Simulation summary

Within r2SCAN+rVV10, (benzene)(1,3-cyclohexadiene)ruthenium adsorbed on Mo(110), with half a layer of O in threefold hollows (2×1) (coverage 0.89 per nm², reacted: split into RuC6H8 (on Mo and O) and C6H6 (unbound), 6 Ru-C bonds opened) (remark: not checked against measurements; other products may be lower) is found to have a reactive adsorption energy from the gas (negative if exothermic) of -2.25 eV.

C-site Y in 3C-CSi was studied in r²SCAN (remark: this charge state isn't settled), where its distance from the Y atom to its nearest neighbour, C (charge +1) equals 2.45 Å and its displacement of the Y atom from the lattice site (charge +1) equals 0.91 Å.

The reaction [C5H13O2Si]* + Ru(EtCp)2 → EtCp* + [C5H13O2Si]Ru(EtCp)* (Ru(EtCp)2 = bis(ethylcyclopentadienyl)ruthenium) at a full inhibitor layer of trimethoxy(propyl)silane (bound by Si(nPr)(OMe)3 + H* → SiC5H13O2* + CH4O; 2.3 per nm²) on hydroxylated monoclinic ZrO2(-111), with 4.5 bridging OH per nm² (1.33 nm² cell, gas at 10 Pa) was studied in transition-state theory on ωB97M-V//r2SCAN+rVV10 (remark: not checked against measurements; from a constrained structure, not a true saddle; the final products' energy is unknown; with estimated vibrations), where its log10 of the net rate per site in s⁻¹, ignoring competing reactions (150 °C) equals -55.4, its log10 of the net rate per site in s⁻¹, ignoring competing reactions (250 °C) equals -45.1 and its log10 of the net rate per site in s⁻¹, ignoring competing reactions (350 °C) equals -38.2.

Within HSE06 ΔSCF on r2SCAN+rVV10 geometries, a Bi atom (bonded to 3 C) of gaseous triphenylbismuth (BiPh3) (free molecule) (remark: its lab check passed, but lacked some of these elements) is found to have a core-level Bi 4f7/2 binding-energy shift (relative to Bi bonded to 3 C in gaseous BiMe3) of -0.20 eV.

The etch step (*Ge)2(*GeH)SiH + H2O(g) → (*Ge)(*GeH)SiH(OH) + *GeH (H2O breaking the Si-Ge back bond) on Si0.5Ge0.5(100)-2×1 with one H saturating the dangling bond of each dimer atom (reacting Si: initial d(Si-H) = 1.49 Å, d(Si-Ge) = 2.38, 2.39, 2.45 Å, 2.39 Å bond broken, 1.22 nm² supercell) was studied in r2SCAN+rVV10 (remark: one random arrangement of the alloy), where its change in the cell's outward dipole (at the transition state, from the surface before the step) equals 0.27 e Å, its Hirshfeld charge of the reacting Ge atom (at the transition state) equals -0.08 e, its Hirshfeld charge of the reacting Si atom (at the transition state) equals 0.18 e, its Hirshfeld charge of the reacting O atom (at the transition state) equals -0.14 e, its Hirshfeld charge of the reacting H atom (at the transition state) equals 0.08 e and its change in the cell's outward dipole (with the products adsorbed, from the surface before the step) equals 0.16 e Å.

Sb-site H in GaSb (relaxed off-site H, interstitial–vacancy-like configuration, defect charge -2) was studied in r²SCAN, where its distance from H to Ga (the nearest Ga among the neighbors of H and of its starting site) equals 1.69 Å, its distance from H to Ga (the 2nd nearest Ga among the neighbors of H and of its starting site) equals 1.73 Å, its distance from H to Sb (the 2 nearest Sb among the neighbors of H and of its starting site) equals 3.37 Å and its distance from H to Ga (the 3rd to 4th nearest Ga among the neighbors of H and of its starting site) equals 3.44 Å.

The band of the antisymmetric Si-O stretch of O bonded to two Si (the lower in wavenumber of 2 such; 3 modes per cell) on trimethylsilylated α-cristobalite SiO2(101) (2.4 OSiMe3/nm², 2.4 OH/nm²) (1.6 nm² surface cell) was studied in GGA-PBEsol (remark: not checked against measurements; one of several forms of this termination), where its infrared intensity (per cell, field normal to the surface) equals 420 km/mol.

Within RPBE//rev-vdW-DF2, HCOOH* dissociation to COOH* + H* on CO/Rh(111) with 6.0 CO species/nm² (supercell area of 1.01 nm²) (remark: the clean surface's value is doubtful) is found to have an energy of the transition state less that on the clean surface, both relative to the gas of 0.02 eV.